Calculated properties

Within ωB97M-V//r2SCAN+rVV10, the reaction [C6H4N3]* + Mo(CO)6 → [C6H4N3]Mo(CO)5* + CO at a full inhibitor layer of benzotriazole (bound by benzotriazole + NH2* → C6H4N3* + NH3; 3.4 per nm²), less one molecule per cell, on amorphous Si3N4 with 4.3 NH2 and 4.3 NH per nm² (1.16 nm² cell) (remark: not checked against measurements; its edge-sharing tetrahedra may be unusually reactive; one patch of a glass that a learned potential made; the separated products may be too high; the slab has a lower form) is found to have a reaction energy including product desorption, relative to the separated reactants of 0.33 eV.

the ligand exchange [RuO(HO2)(O2)(OH)(H2O)2] + H2O2 → [RuO(HO2)2(O2)(H2O)] + 2 H2O in water (ligand, in any protonation state: peroxide) was studied in r2SCAN-D4/SMD//B3LYP-D4 with 12 explicit outer waters (remark: not checked against measurements, and ωB97M-V/SMD's mean absolute error on binding constants is 1.8 log units; a ligand is largely a radical, so the oxidation state is only formal; a structure keeps a stray imaginary mode), where its log K at 25 °C equals 5.7.

Within r2SCAN+rVV10, the band of the antisymmetric Ge-H stretch of GeH3 bonded to Ge (mixed with the antisymmetric Ge-H stretch of GeH3 bonded to Si; 2 modes per cell) at the reacting site after the step Ge2H6(g) → GeH3* + GeH3* (at neighbouring atoms of two dimers in one row (bare Si and bare Ge)) on Si(001)-2×1 with all other surface sites capped by H (in-plane cell area of 2.4 nm²) (remark: the product may have lower forms) is found to have an intensity-weighted mean harmonic frequency of 2140 cm⁻¹, a Morse-corrected vibrational frequency of 2063 cm⁻¹ and a harmonic wavenumber after deuteration (H → D) of 1526 cm⁻¹.

Within transition-state theory on r2SCAN+rVV10, RuO4 adsorbed on a full inhibitor layer of hexafluoroacetylacetone (enol) (bound by Hhfac → C5HO2F6* + ½ H2; 2.7 per nm²), less one molecule per cell, on Cu (111), bare (10 Pa gas pressure, 1.48 nm² cell) (remark: not checked against measurements; with estimated vibrations) is found to have a common logarithm of the fraction of sites occupied by the intact molecule at equilibrium at 250 °C, disregarding reactions of 0.0.

Within RPBE//rev-vdW-DF2, surface decomposition of SiCl2I* to SiCl2* + I* on the Si termination of NbSi2(10-12) (remark: not checked against measurements) is found to have a reaction energy with each species adsorbed separately of -0.48 eV.

An In atom (with a share of the trapped electrons; neighbours O at 2.15, 2.25, 2.29 and 2.31 Å; nearest metal Zn at 2.88 Å; 2.98 Å from the defect) at interstitial H (charge -1; as a hydroxyl; nearest metals Zn at 2.3 Å, Ga at 2.3 Å, Ga at 2.5 Å, Ga at 2.6 Å and Zn at 2.9 Å) in amorphous InGaZnO4 was studied in LAK ΔSCF on r2SCAN geometries (remark: not checked against measurements; a learned potential made the glass; it may ionize in a larger cell; metals trap two of the electrons, and in HSE06 such forms are almost never as stable as charge +1; without the cell's charged background, about 0.2 eV higher per unit of positive charge), where its EB(In 3d) − ⟨EB(In 3d, defect-free film)⟩ equals -0.92 eV.

Within r2SCAN, an H atom (neighbours Zn at 1.59 Å (which has 2 O), In at 2.30 Å (5 O); nearest O at 2.52 and 2.73 Å) at interstitial H (charge -1; as H on metal; nearest metals Zn at 1.6 Å, In at 2.3 Å, In at 2.6 Å, Ga at 3.4 Å and In at 3.6 Å) in amorphous In-Ga-Zn oxide (In:Ga:Zn = 2:2:1) (remark: such values missed their lab check, which had only other elements; a learned potential made the glass; usually not the lowest form at this charge) is found to have a ²H quadrupole coupling constant C_Q of 0.063 MHz and a quadrupole asymmetry parameter η of 0.12.

Within r2SCAN, GaN (gallium mononitride) (P6_3mc) (wurtzite-type, sheared along [-12-10] on (10-10) with the remaining stresses relaxed to zero) is found to have a d(Ga–N) of the most stretched bond at shear strain γ = 0% of 1.949 Å, a d(Ga–N) of the most stretched bond at shear strain γ = 1.4% of 1.951 Å, a d(Ga–N) of the most stretched bond at shear strain γ = 3.5% of 1.955 Å, a d(Ga–N) of the most stretched bond at shear strain γ = 7% of 1.963 Å, a d(Ga–N) of the most stretched bond at shear strain γ = 10.5% of 1.971 Å and a d(Ga–N) of the most stretched bond at shear strain γ = 14% of 1.979 Å.

Within rev-vdW-DF2, the reaction Ru(CO)* → Ru* + CO* on Ru(10-15) (remark: this method puts whole depositions too far uphill) is found to have a reaction energy with each species adsorbed separately of -0.05 eV.

the gas-phase DEA pathway of CF3CHO with CF3⁻ as the ionic fragment and HCO as the neutral fragment (parent molecule: trifluoroacetaldehyde) was studied in ωB97M-V//ωB97X-D3(BJ) (remark: not checked against measurements), where its thermochemical reaction threshold ΔE(0 K) equals 1.72 eV.

the fcc Cu(111) / 4 atomic planes of CsCl-type NiAl(110) / fcc Cu(111) junction (listed from the bottom up, matched at 16:8:16 surface cells, strained by up to 3.3%, each crystal's close-packed rows turned from the last one's by 10° then 10°, the two leads aligned) was studied in r2SCAN + Landauer transport (remark: this method missed its lab check on sharp joins of pure metals; an idealized interface), where its resistance–area product (RA) equals 0.494 fΩ m², its R̄ equals 35.5 % and its area-normalized Landauer conductance equals 0.7182 ×10¹⁵ S/m².

Within r2SCAN ΔSCF on r2SCAN+rVV10 geometries, an S atom (in SH; bonded to H, and to Hf of the surface) of reacted H2S (split into SH (on Hf) and H (on O)) on bare, unpassivated (-111) surface of the monoclinic polymorph of HfO2 (coverage 0.76 × 10¹⁴ cm⁻²) (remark: not checked against measurements; other products may be lower) is found to have a ΔEB(S 2p3/2) relative to S bound to 2 H in H2S(g) of -3.43 eV, a S 2p3/2 binding-energy shift excluding final-state relaxation, relative to S coordinated to 2 H in gaseous H2S of -0.94 eV and a screening contribution to the S 2p3/2 binding energy shift with respect to S bound to 2 H atoms in gaseous H2S of -2.49 eV.

gaseous Zr(NEt2)2 (name: bis(diethylamido)zirconium) was studied in ωB97M-V//ωB97X-D3(BJ) (remark: a ground state's spin is unsure; spin-contaminated), where its singlet–triplet electronic energy gap (ET − ES) equals 0.14 eV.

a free pair of neutral potassium and cobalt atoms (lowest-energy electronic state found) was studied in scalar-relativistic r2SCAN, where its highest occupied one-electron energy level at an internuclear separation of 0.2 Å equals -3.87 eV, its highest occupied one-electron energy level at an internuclear separation of 0.25 Å equals -3.04 eV, its highest occupied one-electron energy level at an internuclear separation of 0.3 Å equals -4.02 eV, its highest occupied one-electron energy level at an internuclear separation of 0.35 Å equals -3.70 eV, its highest occupied one-electron energy level at an internuclear separation of 0.4 Å equals -3.43 eV and its highest occupied one-electron energy level at an internuclear separation of 0.45 Å equals -3.20 eV.

The reaction Ru(tmm)(CO)3 → C7H5O3Ru* + H* (by C-H scission; Ru(tmm)(CO)3 = tricarbonyl(trimethylenemethane)ruthenium) at a full inhibitor layer of butanethiol (bound by BuSH → C4H9S* + ½ H2; 5.9 per nm²) on bare Mo(110) (1.54 nm² cell, gas at 10 Pa) was studied in transition-state theory on optB88-vdW//r2SCAN+rVV10 (remark: not checked against measurements; from a constrained structure, not a true saddle; the inhibitors move aside, over an unknown barrier; with estimated vibrations), where its log10 of the surface reaction rate constant relative to the adsorbed state, k in s⁻¹, T = 250 °C equals -25.1.

Within r2SCAN-D4/SMD//B3LYP-D4, the aqueous cleavage of the Ge-O bond of Ge(OH)3-OSiH3 (a cluster model of SiGe's oxide) by HO2⁻ (keeping its O-O bond) (associative attack at 1 molar etchant, with 3 more water molecules included explicitly) (remark: this method missed its lab check; the change with temperature is unreliable) is found to have a base-10 logarithm of the per-bond Eyring rate in s⁻¹ at 80 °C and an etchant concentration of 1 mol L⁻¹ of 6.7.